Compound; Space group; Case; Theory; Remark; Result
orthorhombic Nd2PSi; Cmcm; -; HSE06; -; atomic volume 25.1 Å³/atom
monoclinic HgMoO4; C2/c; -; r2SCAN; -; bulk modulus B_0 72 GPa
orthorhombic Ge3InSr2; Pnma; -; r2SCAN; -; magnetic moment 0.00 μ_B/atom
Nb5SiB2; I4/mcm; (105) surface; r2SCAN; -; surface energy per unit area 2.95 J/m²
tetragonal HfIr4Y3; P4/mmm; -; r2SCAN; -; "density ρ 13.05 g/cm3; energy above the lowest-energy combination of other phases 3 meV/atom; E_coh 6.81 eV/atom; DOS(E_F) 0.39 per eV per atom"
tetragonal LaOSi (102) surface; P4/nmm; -; r2SCAN; perhaps lowered by a distortion; surface energy per unit area 0.23 J/m²
orthorhombic GeO4PbSr; P212121; -; HSE06; -; "calculated lowest direct bandgap 4.87 eV; calculated band gap with SOC 4.52 eV; density ρ 6.46 g/cm3; energy above the lowest-energy combination of other phases -4 meV/atom"
CSnZr2 MAX phase; -; -; r2SCAN+rVV10; -; "elongation of the equilibrium crystal shape 1.21; ECS flatness 1; surface area fraction of the dominant form on the equilibrium crystal shape 40 %; mean surface energy of the equilibrium morphology 2.00 J/m²; E_form (5 nm NP) -0.630 eV/atom; degree of sphericity of the equilibrium crystal habit 0.94"
tetragonal AlFe6Rh; P4/mmm; -; r2SCAN; -; "modulus of elasticity in shear 80 GPa; Young's modulus 207 GPa"
triclinic La7N16O8SbTa8 (010) surface; P1; -; r2SCAN; may be polar; surface energy per unit area 1.41 J/m²
cubic Ag3Ge5P6 (110) surface; I-43m; -; r2SCAN; -; E_vac − E_VBM 4.77 eV
olivine-type Mn2S4Si; -; -; r2SCAN+rVV10; -; calculated band gap E_g 1.35 eV
tetragonal HoIn6Ni4; I-42m; -; r2SCAN; -; "modulus of elasticity in shear 57 GPa; Young's modulus 143 GPa"
orthorhombic CoCuZr (001) surface; Imma; -; r2SCAN; -; surface energy per unit area 2.05 J/m²
orthorhombic Cu3La4Si; Pmm2; -; r2SCAN; -; mean formation energy of a set of vacancies 1.11 eV
rhombohedral CaMoO12P3Zr; R3c; -; r2SCAN+U; -; magnetic moment 0.00 μ_B/atom